First-principles data

According to r²SCAN+rVV10, 4H SiC(0001)A with a NdTe(100) overlayer has a shortest distance across of 2.35 Å and an interface dipole of -0.40 eV.